stannite Cu2HgSiTe4; PBEsol0; calculated widest gap near the Fermi level 1.493 eV; calculated gap between filled and empty levels 1.493 eV
Hg2NiTeO6 [R-3, #148], neutral oxygen vacancy, 40-atom simulation cell; HSE06 (remark: not the ground state); calculated widest gap near the Fermi level 1.293 eV; calculated gap between filled and empty levels 1.293 eV; net spin moment of the cell 8 μB; largest spin moment on one atom 1.770 μB
SnGe3O8 [C2/m, #12]; LDA; calculated widest gap near the Fermi level 1.446 eV; calculated gap between filled and empty levels 1.446 eV
AgNCO [P2_1/m, #11], arsenic at the carbon position, on 1 of 8 sublattice sites; LDA; calculated widest gap near the Fermi level 1.544 eV; calculated gap between filled and empty levels 0.181 eV
Fr4OCl2 [I4/mmm, #139]; HSE06; calculated widest gap near the Fermi level 1.255 eV; calculated gap between filled and empty levels 1.255 eV
NaPb2O6I [P21/c]; HSE06; calculated widest gap near the Fermi level 4.436 eV; calculated gap between filled and empty levels 4.436 eV
beta-zinc molybdate; r2SCAN+D3(BJ); calculated widest gap near the Fermi level 2.514 eV; calculated gap between filled and empty levels 2.514 eV; vs experimental value: band gap 3.22 eV (wolframite)
Zn6S3Se2Te [Cm, #8]; DD-PBE0; calculated widest gap near the Fermi level 2.042 eV; calculated gap between filled and empty levels 2.042 eV
ZrSSe [Pmn2_1, #31], tellurium at the sulfur position (site 2 of 2), 6.25% Te substitution; r2SCAN+D3(BJ)-ATM; calculated widest gap near the Fermi level 0.892 eV; calculated gap between filled and empty levels 0.892 eV; vs experimental value: ZrSSe (P-3m1): band gap 1.46 eV (single crystal, n-type, approximate)
Cd2HgZn2Te5 [Cm, #8], aluminum at the cadmium position (site 1 of 2), on 1 of 6 sublattice sites; HSE06 (remark: doubtful); calculated widest gap near the Fermi level 0.873 eV
SnGe7Se7Te [Pmm2, #25], neutral selenium self-interstitial, 32-atom simulation cell; HSE06; calculated widest gap near the Fermi level 0.421 eV; calculated gap between filled and empty levels 0.421 eV
Cd4HgSeTe4 [I-4, #82], indium at the cadmium position, 8.33% In substitution; HLE17; calculated widest gap near the Fermi level 0.777 eV; calculated gap between filled and empty levels 0.000 eV